Computed values

C15 HfV2
functional: PBE+D3
magnetic moment per atom: 0.0 μB/atom